{"formula": "one La atom replacing Mo in the Mo(110)/a-SiO2/Mo(110) structure with 1.8 added O per nm²", "case": "interface 1, 1.6 Å from the electrode's outermost plane, site bonded to 6 Mo and 2 O, 8.9×10¹³ /cm²", "xc": "r²SCAN", "remark": "one site in one model; the defect moves or rebonds away from this site; includes a wider rearrangement of the stack; not checked against measurements", "formation energy at the electrode's Fermi level (against double hcp La and bcc Mo) [eV]": -2.05}
{"formula": "Al on Hf's site in a stack of monoclinic HfO2(010) between TiN(001) electrodes", "case": "interface 1, m-HfO2 side, 5.7 Å from the electrode's surface plane, site bonded to 6 O, 9.4×10¹³ /cm²", "xc": "r²SCAN", "remark": "one site in one model; includes another atom's leaving its site; includes a wider rearrangement of the stack; not checked against measurements", "E^f with the electron chemical potential at the electrode Fermi level, referred to elemental fcc Al and hcp Hf [eV]": 0.21}
{"formula": "H on O's site in a stack of monoclinic HfO2(010) between W(110) electrodes", "case": "1.5 Å from the electrode's outer plane at interface 1, at a site bonded to 1 Hf + 2 W, 9.4×10¹³ per cm²", "xc": "LAK", "remark": "one site in one model; includes another atom's leaving its site; not checked against measurements", "formation energy at the Fermi energy of the electrode, using H2 and O2 molecules as chemical potential references [eV]": 3.64}
{"formula": "interstitial O atom in a symmetric Mo(110)/amorphous Al2O3/Mo(110) structure", "case": "d = 2.1 Å from the electrode's outermost plane, interface 1, 8.9×10¹³ cm^-2", "xc": "GGA-PBEsol", "remark": "one site in one model; not checked against measurements", "defect formation energy for electrons exchanged with the electrode Fermi level, with respect to O2 molecules [eV]": -4.21}
{"formula": "O vacancy in amorphous SiO2 stack with TiN(001) electrodes and 1.7 extra O per nm²", "case": "interface 1, 2.0 Å from the electrode's outermost plane, site bonded to 2 Si and 1 Ti, 8.6×10¹³ /cm²", "xc": "HSE", "remark": "one site in one model; not checked against measurements", "defect formation energy for electrons exchanged with the electrode Fermi level, with respect to O2 molecules [eV]": 5.41, "E_scav of this O onto an interior N site of the electrode, that N pushed towards or into the interface (negative = favourable) [eV]": 3.84, "scavenging energy for moving this site's O into an existing N vacancy in the electrode (negative = favourable) [eV]": 1.26, "segregation energy of this site's O to the nearer interface (negative = segregation favored) [eV]": 1.52}
{"formula": "O vacancy in a TaN(001)/amorphous Al2O3/TaN(001) stack", "case": "interface 2, 2.1 Å from the electrode's outermost plane, site bonded to 3 Al and 1 Ta, 8.0×10¹³ /cm²", "xc": "r²SCAN", "remark": "one site in one model; the defect moves or rebonds away from this site; not checked against measurements", "defect formation energy for electrons exchanged with the electrode Fermi level, with respect to O2 molecules [eV]": 4.47, "segregation energy of this site's O to the nearer interface (negative = segregation favored) [eV]": -1.09}
{"formula": "H_i in a supercell of amorphous ZrO2 between TiN(001) electrode slabs", "case": "site 8.4 Å from the electrode's outer plane (interface 1, in a-ZrO2), 8.6×10¹³ /cm²", "xc": "LAK", "remark": "one site in one model; includes a wider rearrangement of the stack; only one void was searched; not checked against measurements", "defect formation energy for electrons exchanged with the electrode Fermi level, with respect to H2 molecules [eV]": -0.72}
{"formula": "Y_Hf in the Ru(0001)/a-HfO2/Ru(0001) stack", "case": "interface 1, 2.7 Å from the electrode's outermost plane, site bonded to 5 O and 3 Ru, 10.5×10¹³ /cm²", "xc": "GGA-PBEsol", "remark": "one site in one model; not checked against measurements", "formation energy at the electrode's Fermi level (against hcp Y and hcp Hf) [eV]": -0.39}
{"formula": "Cl on O's site in a stack of amorphous Al2O3 between Ru(0001) electrodes", "case": "2.0 Å from the electrode's outer plane at interface 1, at a site bonded to 2 Al + 1 Ru, 10.5×10¹³ per cm²", "xc": "GGA-PBEsol", "remark": "one site in one model; the defect moves or rebonds away from this site; not checked against measurements", "formation energy at the Fermi energy of the electrode, using Cl2 and O2 molecules as chemical potential references [eV]": 1.20}
{"formula": "O_i in a supercell of amorphous Al2O3 between TiN(001) electrode slabs", "case": "depth in electrode 2.5 Å (from interface 1), sheet density 8.6×10¹³ cm⁻²", "xc": "GGA-PBEsol", "remark": "one site in one model; the defect moves or rebonds away from this site; includes a wider rearrangement of the stack; not checked against measurements", "defect formation energy for electrons exchanged with the electrode Fermi level, with respect to O2 molecules [eV]": 1.17}
{"formula": "N on O's site in a stack of monoclinic HfO2(001) between Ti3AlC(001) electrodes", "case": "interface 1, m-HfO2 side, 8.7 Å from the electrode's surface plane, site bonded to 3 Hf, 7.5×10¹³ /cm²", "xc": "HSE", "remark": "one site in one model; run without spin; not checked against measurements", "formation energy at the Fermi energy of the electrode, using N2 and O2 molecules as chemical potential references [eV]": 2.85}
{"formula": "substitutional F at the O site in an amorphous Al2O3 stack between W(110) electrodes with 6.2 extra O/nm²", "case": "in the a-Al2O3 dielectric, 8.6 Å from the terminating plane of the electrode at interface 1, first shell of 3 Al, density per area 8.8×10¹³ cm⁻²", "xc": "r²SCAN", "remark": "one site in one model; a lone defect's would differ; not checked against measurements", "formation energy at the Fermi energy of the electrode, using F2 and O2 molecules as chemical potential references [eV]": 0.89}
{"formula": "O vacancy in amorphous HfO2 stack with TaN(001) electrodes and 4.8 extra O per nm²", "case": "in the a-HfO2 dielectric, 3.8 Å from the terminating plane of the electrode at interface 2, first shell of 3 Hf, density per area 8.0×10¹³ cm⁻²", "xc": "r²SCAN", "remark": "one site in one model; includes a wider rearrangement of the stack; not checked against measurements", "defect formation energy for electrons exchanged with the electrode Fermi level, with respect to O2 molecules [eV]": 5.09, "scavenging energy for moving this site's O into an existing N vacancy in the electrode (negative = favourable) [eV]": 3.18, "segregation energy of this site's O to the nearer interface (negative = segregation favored) [eV]": 2.22}
{"formula": "F_O in the Pt(111)–m-HfO2(010)–Pt(111) capacitor stack", "case": "interface 1, 2.4 Å from the electrode's outermost plane, site bonded to 2 Hf and 1 Pt, 9.4×10¹³ /cm²", "xc": "HSE", "remark": "one site in one model; run without spin; not checked against measurements", "formation energy at the Fermi energy of the electrode, using F2 and O2 molecules as chemical potential references [eV]": -1.19}
{"formula": "interstitial N in a stack of orthorhombic Hf0.5Zr0.5O2 between W(001) electrodes with 6.0 more O per nm²", "case": "in the terminating plane of the electrode at interface 1, density 7.5×10¹³ cm⁻²", "xc": "GGA-PBEsol", "remark": "one site in one model; not checked against measurements", "defect formation energy for electrons exchanged with the electrode Fermi level, with respect to N2 molecules [eV]": -1.91}
{"formula": "oxygen vacancy in an O-rich Mo(110)/m-HfO2(010)/Mo(110) stack (5.6 additional O per nm²)", "case": "interface 2, m-HfO2 side, 4.3 Å from the electrode's surface plane, site bonded to 4 Hf, 9.4×10¹³ /cm²", "xc": "HSE", "remark": "one site in one model; only metastable here; not checked against measurements", "defect formation energy for electrons exchanged with the electrode Fermi level, with respect to O2 molecules [eV]": 6.29, "reaction energy for O scavenging from this site by the electrode, interstitial incorporation in its interior (negative = exothermic) [eV]": 5.78, "segregation energy of this site's O to the nearer interface (negative = segregation favored) [eV]": 2.53}